Task: estimate the optB88-vdW//rev-vdW-DF2 result for the reaction Mo(acac)2* + O* → Mo(CH3C(O)CC(CH3)O)(acac)* + OH* on Mo(110) (acac: acetylacetonate) (remark: the same calculation in rev-vdW-DF2 missed its lab check; the barrier may be too low, as DFT didn't follow the whole path).
Answer: E_act vs. separately adsorbed reactants 1.70 eV